Calculated properties

hcp nickel (space group P6₃/mmc, hexagonal) was studied in DFT (PBEsol) (remark: doubtful: it includes the strain energy of another functional's geometry), where its total energy with respect to the face-centered cubic phase equals 27.70 meV per atom.
bcc platinum was studied in PBE+SOC (remark: doubtful: it includes the strain energy of another functional's geometry), where its total energy with respect to the face-centered cubic phase equals 111.4 meV per atom.
Al (space group Cmcm) was studied in EAM (force field) (remark: doubtful: it relaxed to a cell whose proportions differ from the given one's by over 8%), where its total energy with respect to the face-centered cubic phase equals 93.77 meV per atom.